DFT results

SiCl$_4$ on the CO-modified Mo$_3$Si(110) slab (silicon termination, initial CO surface density 3.0 per nm²) (supercell area of 1.35 nm²) was studied in rev-vdW-DF2, where its longest Cl–Si bond in the adsorbed species equals 2.06 Å.

Within rev-vdW-DF2, SiCl$_4$ on Si-precovered (13.7 nm⁻²), Si-terminated NbSi$_2$(10-12) (supercell area of 1.53 nm²) (remark: the layer has a lower arrangement that the search missed) is found to have a longest Cl–Si bond in the adsorbed species of 2.04 Å.